Simulation summary

Compound	Symmetry	Theory	Remark	ΔE vs. FCC [meV/atom]
cubic iridium	Im$\bar{3}$m, No. 229	WC	doubtful: it includes the strain energy of another functional's geometry	671.8